Simulation summary

Crystal & Symmetry & Case & Theory & Remark & Result \\
\hline
BiMg$_{4}$Pd & C2/c & neutral bismuth-on-magnesium antisite (4-fold site), 24-atom host supercell & optB88-vdW & - & density of states within about 0.4 eV of the Fermi energy 0.323 states/eV per atom \\
Ca$_{6}$PtRh & P$\bar{3}$1c & - & vdW-DF-cx & - & density of states within about 0.4 eV of the Fermi energy 0.519 states/eV per atom \\
BaAgSn & P4/nmm & neutral Ag-on-Sn antisite, 24-atom cell & r2SCAN meta-GGA & - & density of states within about 0.4 eV of the Fermi energy 0.540 states/eV per atom \\
Y4GaAsS2 & P2/m & - & HISS & - & density of states within about 0.4 eV of the Fermi energy 0.202 states/eV per atom \\
AlFeMnRu & R3m & neutral ruthenium-on-manganese antisite, 32-atom host supercell & TASK & - & density of states within about 0.4 eV of the Fermi energy 0.733 states/eV per atom; degree of spin polarisation around E$_{F}$ -36.20 %; cell spin magnetic moment 16.17 μB; maximum local spin moment 3.722 μB \\
AgNi5Se8 & I-4m2 & neutral Ag-on-Ni antisite (6-fold site), 28-atom cell & r2SCAN+rVV10 & - & density of states within about 0.4 eV of the Fermi energy 0.634 states/eV per atom \\
Al$_{9}$NbTaW & Fmm2 & zinc replacing aluminum (next to 8 Al, 2 Nb, 1 Ta and 1 W), on 1 of 27 sublattice sites & r2SCAN meta-GGA & - & density of states within about 0.4 eV of the Fermi energy 0.242 states/eV per atom \\
Si2CGe & Pmc21 & neutral Si vacancy (site 2 of 4), 32-atom cell & DFT-LDA & - & density of states within about 0.4 eV of the Fermi energy 0.167 states/eV per atom \\
MoNb$_{3}$ & Fm$\bar{3}$m & vanadium replacing molybdenum, on 1 of 8 sublattice sites & DFT-LDA & - & density of states within about 0.4 eV of the Fermi energy 1.165 states/eV per atom \\
CHfNTi & Pmm2 & bismuth replacing titanium (next to 2 C and 4 N), on 1 of 8 sublattice sites & rev-vdW-DF2 & - & density of states within about 0.4 eV of the Fermi energy 0.254 states/eV per atom \\
Sb$_{4}$Te$_{7}$Y & P$\bar{3}$m1 & manganese replacing antimony (6-fold site), on 1 of 12 sublattice sites & r2SCAN+D3(BJ) & - & density of states within about 0.4 eV of the Fermi energy 0.372 states/eV per atom; degree of spin polarisation around E$_{F}$ -0.03 %; cell spin magnetic moment 4.987 μB; maximum local spin moment 4.352 μB \\
FeGa$_{5}$ & I4/mcm & silicon replacing gallium (2-fold site), on 1 of 20 sublattice sites & DFT (PBEsol) & - & density of states within about 0.4 eV of the Fermi energy 0.607 states/eV per atom; degree of spin polarisation around E$_{F}$ -11.05 %; maximum local spin moment 0.273 μB \\
Ti4MoCo3 & P4/mmm & Zr substituting for Ti (next to 4 Co, 4 Mo and 6 Ti), 1 in 16 & r2SCAN meta-GGA & - & density of states within about 0.4 eV of the Fermi energy 0.955 states/eV per atom \\
Ni5AgIn9 & P31m & neutral In vacancy (next to 1 Ag, 6 In and 5 Ni), 30-atom cell & HSE06 hybrid DFT & - & density of states within about 0.4 eV of the Fermi energy 0.267 states/eV per atom \\
La2Pd5Zn2 & P4/mmm & neutral Zn vacancy, 36-atom cell & HSE06 hybrid DFT & - & density of states within about 0.4 eV of the Fermi energy 0.368 states/eV per atom \\
ScCoCuSn & F-43m & Au substituting for Cu, 1 in 8 & r2SCAN meta-GGA & - & density of states within about 0.4 eV of the Fermi energy 0.688 states/eV per atom \\
FeHf$_{2}$In & P4/mmm & cobalt replacing iron, 25% Co doping & WC & - & density of states within about 0.4 eV of the Fermi energy 0.877 states/eV per atom; degree of spin polarisation around E$_{F}$ 5.00 %; maximum local spin moment 0.866 μB \\
Ba$_{2}$MnO$_{6}$Sr & Fm$\bar{3}$m & - & OFR2 & - & density of states within about 0.4 eV of the Fermi energy 0.774 states/eV per atom; degree of spin polarisation around E$_{F}$ 60.64 %; maximum local spin moment 1.502 μB \\
AuBiCuIn & P3m1 & neutral indium-on-bismuth antisite, 36-atom host supercell & r2SCAN meta-GGA & - & density of states within about 0.4 eV of the Fermi energy 0.351 states/eV per atom \\
C$_{3}$In$_{2}$N$_{3}$Zr$_{8}$ & P$\bar{3}$m1 & - & r2SCAN meta-GGA & - & density of states within about 0.4 eV of the Fermi energy 0.253 states/eV per atom \\
MgIrZn & Imma & - & HSE06 hybrid DFT & - & density of states within about 0.4 eV of the Fermi energy 0.366 states/eV per atom; arithmetic mean of the Voigt and Reuss shear moduli 66.97 GPa; E$_{VRH}$ 172.4 GPa; ν$_{VRH}$ 0.287 \\
Ba4Sb3 & I-43d & Sr substituting for Ba, 1 in 16 & r2SCAN meta-GGA & - & density of states within about 0.4 eV of the Fermi energy 0.945 states/eV per atom \\
AgRh$_{17}$W$_{6}$ & C2 & - & r2SCAN+SOC & - & density of states within about 0.4 eV of the Fermi energy 0.684 states/eV per atom \\
AgNiPd$_{6}$ & P4/mmm & neutral silver-on-palladium antisite (next to 4 Ag and 8 Pd), 32-atom host supercell & HSE06 hybrid DFT & doubtful: the cells may be in different spin or electronic states, so their differences needn't come from the stated change & density of states within about 0.4 eV of the Fermi energy 0.441 states/eV per atom; degree of spin polarisation around E$_{F}$ -44.98 %; cell spin magnetic moment 12.22 μB; maximum local spin moment 1.534 μB \\